Computed values

| formula | space group | case | method | remark | result |
|---|---|---|---|---|---|
| the aqueous cleavage of the Si-N bond of Si(OSiH3)3-NHSiH3 (a cluster model of silicon oxynitride) by HF with H3PO4 | - | 3 further explicit waters, etchant at 1 mol/L, its parts already together, associative path | ωB97M-V/C-PCM//B3LYP-D4 | this method missed its lab check; ωB97M-V's Si-N barriers are far below those from measured etch rates | overall free-energy barrier ΔG‡ (25 °C, largest climb from the reactants or any earlier minimum) 71.1 kJ mol⁻¹; log10 of the per-bond transition state theory rate in s⁻¹ at 25 °C with 1 M preformed etchant complex 0.3 |
| amorphous In-Ga-Zn oxide (In:Ga:Zn = 2:3:1) | - | O atom (bonded to 1 In and 2 Ga; 3.46 Å from the defect) at interstitial H (charge -1; as a hydroxyl; nearest metals Ga at 2.5 Å, In at 2.6 Å, In at 2.7 Å, In at 3.0 Å and In at 3.2 Å) | r2SCAN meta-GGA | not checked against measurements; a learned potential made the glass; it may ionize in a larger cell; metals trap two of the electrons, and in HSE06 such forms are almost never as stable as charge +1; without the cell's charged background, about 0.2 eV higher per unit of positive charge; with the core hole its sign may differ | initial-state O 1s core-level binding energy shift relative to the O average in the defect-free film 0.01 eV; initial-state O 1s core-level shift (CLS) from the same atom's binding energy in the pristine structure -0.06 eV |
| bare rutile TiO2(110) | - | ordered monolayer of the alcohol C18H38O (R-OH → RO* + H*, R = octadecyl, H* on a surface anion) | r²SCAN+rVV10 on rev-vdW-DF2 geometries | not checked against measurements; sensitive to the slab's thickness; a small difference, which magnifies errors; at one density or more, protons moved, so the layer isn't quite the equation's product | ΔE per added molecule (2.61 → 3.49 molecules/nm², ΔE < 0 favorable) -3.1 eV |
| β-Si3N4(0001) terminated with 6.0 NH2 and 6.0 NH groups per nm² | - | reaction N-H* + SiBr4 → N-SiBr3* + HBr (first ligand exchange), slab area 1.50 nm² per cell | r²SCAN+rVV10 | - | change in zero-point energy from the adsorbed initial state to the transition state 0.02 eV; ZPE correction to the TS energy (relative to separated reactants) 0.03 eV; ZPE contribution to the adsorption energy of the intact reactant 0.01 eV; ΔZPVE from isolated reactants to isolated products -0.14 eV |
| AbA CaC AbA BcB AbA BcB-stacked 6-layer MoS2 | - | stacking order: bottom → top, anions: uppercase | optB86b-vdW | not checked against measurements | atom-averaged electrostatic potential of layer 2 minus that of layer 1 (counting from the bottom) 65.4 mV; atom-averaged electrostatic potential of layer 3 minus that of layer 2 (counting from the bottom) -58.2 mV; atom-averaged electrostatic potential of layer 4 minus that of layer 3 (counting from the bottom) -57.9 mV; atom-averaged electrostatic potential of layer 5 minus that of layer 4 (counting from the bottom) 56.5 mV; atom-averaged electrostatic potential of layer 6 minus that of layer 5 (counting from the bottom) -65.3 mV |
| zinc-blende GaAs | - | V_Ga–S_As complex, charge -1, spin 1/2, about Cs symmetry, nucleus: As with 4 Ga at 2.45 to 2.47 Å, 4.16 Å from the atom with the most spin, mean of 2 alike | r²SCAN on HSE06 geometries | the isotropic part lacks core polarization; in a test radical the isotropic part was over 25% off the all-electron value | ⁷⁵As isotropic hyperfine coupling constant a_iso 12.8 MHz; axial hyperfine interaction parameter b for ⁷⁵As (where A∥ = a + 2b) 10.5 MHz |
| the reaction SiH3CH3* → SiH2CH3* + H* on Si-terminated NiSi2(111) precovered with 7.8 CO per nm² | - | 1.15 nm² cell | rev-vdW-DF2 | this method missed its lab check on clean surfaces' barriers; the layer has a lower arrangement that the search missed; the surface itself rearranges; the layer is metastable | transition-state energy referenced to the vapor-phase reactant 0.12 eV |
| α-Al2O3 | R-3c | Hf on Al's site next to Hf on Al's site, charge +1, spin 1/2, about D3 symmetry, nucleus: Al with 6 O at 1.81 to 2.00 Å, 2.92 Å from the atom with the most spin, mean of 6 alike | r²SCAN on HSE06 geometries | - | ²⁷Al nuclear quadrupole coupling constant (NQCC) 2.36 MHz; spin-up minus spin-down electron count in the atom's Voronoi cell 0.002 electrons |
| hydroxylated bixbyite In2O3(111), with 3.4 bridging OH per nm² | - | reaction OH* + H2O2 → OOH* + H2O (surface group's replacement), 1.78 nm² cell | rev-vdW-DF2//r²SCAN+rVV10 | not checked against measurements | E_ads before reaction (negative = bound) -1.32 eV; reaction energy ΔE, separated reactants → separated products -0.33 eV; reaction energy ΔE, separated reactants → adsorbed products (before desorption) -0.95 eV; product desorption energy 0.62 eV |
| rock-salt BaO with 2 Mg for Ba in 16 formula units | - | one quasi-random cell, stress-free, space group Cm, pseudocubic axes a ≤ b ≤ c | DFT (PBEsol) | not checked against measurements; includes local shifts around the defects | average polar displacement of Ba along a 0.088 Å; mean Ba polar displacement along the b axis 0.088 Å; mean Ba polar displacement ⟨u_c⟩ 0.132 Å |
| 4H-SiC | P63mc | Cl on C's site next to a vacancy of Si, on the hexagonal site of Si and the quasi-cubic site of C, net spin 1 μB at charge +2 and 2 μB at charge +1 | r2SCAN meta-GGA | the spin is unsure; may be a broken-symmetry spin state; such barriers missed their lab check, and real ones can be far lower | classical hole-capture energy barrier from the crossing of the configuration-coordinate curves, initial charge +1 0.03 eV; Marcus activation energy for hole capture by the defect in charge state +1 0.03 eV |
| clean (10-10) facet of GaN | - | ordered monolayer of C6H6O (R-OH → RO* + H*, R = phenyl, H* on a surface anion), Γ = 2.43 molecules nm⁻², 2/cell | rev-vdW-DF2 | not checked against measurements | energy of reaction per attached molecule starting from the unfunctionalised substrate and the gas (negative if downhill) -3.12 eV; areal reaction energy ΔE/A (uncoated surface and gas as reference, ΔE < 0 favorable) -7.6 eV/nm² |
| Ga dangling bond (backed by two As and one O) with added OH near the interface of Al2O3 on Ga-terminated GaAs(001) | - | site in GaAs, distance to interface 2 = 0.5 Å, lower (001) face terminated by cations, next to Al2O3 | HSE06 hybrid DFT | one site in one model | net spin magnetic moment in charge state 0 0.00 μ_B |
| clean (001) face of TiSi2 in the C54 structure | - | surface Ti atom (bonded to 8 Si, and to Cl and Mo of the adsorbate; level with the adsorbate-free surface's top heavy atom; one of 2 alike) beside intact adsorbed MoCl5, adsorbed at an areal density of 0.64/nm² | r²SCAN on r²SCAN+rVV10 geometries | the thin slab distorts; the surface is metastable, as it has a lower form; at best metastable, as a reacted form is lower | ground-state QTAIM charge of Ti 1.36 e; atoms-in-molecules (AIM) charge on Ti with the core vacancy present and its charge counted 0.95 e |
| gas-phase dissociation P(iPr)3 → P(iPr)2 + iPr | - | - | ωB97M-V//ωB97X-D3(BJ) | not checked against measurements | bond dissociation energy (BDE) at 0 K 2.81 eV |
| excess oxygen atom in a-Ni55W45 | - | averaged over the simulated samples | r²SCAN on a learned potential's geometries | a learned potential made the glass | mean jump length along the easiest percolating path 1.3 Å |
| a-SiO2 (4.1 OH/nm²) | - | band of the Si-O stretch of OH bonded to Si (3 modes per cell) at the reacting site before the step O-H* + Si(nPr)(OMe)3 → O-Si(nPr)(OMe)2* + MeOH, supercell cross-section 1.5 nm² | rev-vdW-DF2 | such values missed their lab check in r2SCAN+rVV10; one small patch, and a learned potential made the glass; less sure, as it couples to atoms that were held | ω_harm (intensity-weighted mean) 922 cm^-1 |
| amorphous In-Ga oxide (In:Ga = 2:1) | - | O atom (neighbours In at 2.16 Å (which has 5 O), In at 2.17 Å (5 O), In at 2.21 Å (5 O), In at 2.31 Å (6 O); 2.88 Å from the defect) at an O vacancy holding two H (charge 0; as two H on metals; the missing O was bonded to 4 In; nearest metals In at 2.2 Å, In at 2.2 Å, In at 2.3 Å, In at 2.4 Å and Ga at 3.7 Å) | r2SCAN meta-GGA | not checked against measurements; a learned potential made the glass; with the core hole its sign may differ | initial-state O 1s core-level binding energy shift relative to the O average in the defect-free film 0.68 eV; initial-state O 1s core-level shift (CLS) from the same atom's binding energy in the pristine structure 0.27 eV |
| amorphous Ga-Zn oxide (Ga:Zn = 2:1) | - | Ga atom (bonded to 4 O; 3.34 Å from the defect) at an O vacancy holding one H (charge -1; as H on metal; the missing O was bonded to 2 Ga and 2 Zn; nearest metals Ga at 1.6 Å, Ga at 2.1 Å, Zn at 2.4 Å, Zn at 3.3 Å and Zn at 3.4 Å) | r2SCAN meta-GGA | not checked against measurements; a learned potential made the glass; metals trap two of the electrons; includes a lasting rearrangement of the glass; without the cell's charged background, about 0.2 eV higher per unit of positive charge; with the core hole its sign may differ | initial-state Ga 1s core-level binding energy shift relative to the Ga average in the defect-free film -0.25 eV; initial-state Ga 1s core-level shift (CLS) from the same atom's binding energy in the pristine structure -0.01 eV |
| NbC | #225 | vacancy-assisted beryllium migration, Nb-site substitutional–vacancy pair, vacancy also on the Nb site | PBEsol on r²SCAN geometries | not checked against measurements; the ideal crystal is unstable in this method | solute–vacancy binding energy (positive = attractive) -0.15 eV |
| Si-O cleavage by aqueous HO2⁻ (O-O bond preserved) in a Si(OSiH3)2F-OSiH3 cluster representing SiO2 | - | 3 extra explicit H2O, [etchant] = 1 M, associative pathway | LC-ωPBE-D3(BJ)/SMD//B3LYP-D4 | this method missed its lab check; another of the molecules may react from a side branch more easily | overall free-energy barrier ΔG‡ (25 °C, largest climb from the reactants or any earlier minimum) 65.8 kJ mol⁻¹; decadic logarithm of the Eyring–Polanyi rate per bond in s⁻¹ at 25 °C with etchant at 1 mol dm⁻³ 1.3 |
| silicon dangling-bond defect with one germanium, one oxygen and one silicon neighbor close to the interface of SiO2 on Si0.5Ge0.5(001) strained to the silicon lattice constant | - | 0.7 Å into the Si0.5Ge0.5 from interface 2, total charge 0, reaction: Si• + HF → Si-F + H | HSE06 hybrid DFT | one path at one site in one model; the released atom ends up bonded, not free; an end point may not be fully relaxed; the path dips below its start; the path dips below its end; not checked against measurements | E_FS − E_IS -0.86 eV |
| In-Ga-Zn oxide (amorphous, 3:1:1 metal atomic ratio) | - | O atom (of those within 4 Å) whose 1s level changes most at an O vacancy (charge +2) | r²SCAN with half a core hole | such values missed their lab check; a learned potential made the glass; some sites aren't minima in HSE06; some sites include a lasting rearrangement of the glass | avg. O K-edge XAS ΔE_onset (34 sites, ref. same atom without defect) -0.15 eV; O K-edge absorption onset shift relative to the same atom without the defect, minimum over 34 sites -1.48 eV; maximum signed shift among 34 sites of the O K-edge NEXAFS onset from that of the same atom in the defect-free cell 0.71 eV; 1σ dispersion of the change in onset position of the oxygen K absorption edge over 34 sites 0.45 eV; shift of the O K-edge absorption onset relative to the same atom without the defect, mean over the 5 sites bonded to 2 In, 1 Ga and 1 Zn -0.09 eV |
| (Al_Mg)_1(N_O)_1 in rock-salt MgO, 16-f.u. cell | - | lowest-energy arrangement found, stress-free, space group I4mm, pseudocubic axes with a ≤ b ≤ c, single domain at 0 K, clamped strain | DFT (PBEsol) | the same calculation in r2SCAN+rVV10 missed its lab check; r2SCAN+rVV10 misses the rise in permittivity seen in real (Be,Mg)O films | avg. static dielectric constant κ 11.5; static dielectric constant along a 11.3; static dielectric constant along b 11.6; static k value in the c direction 11.6 |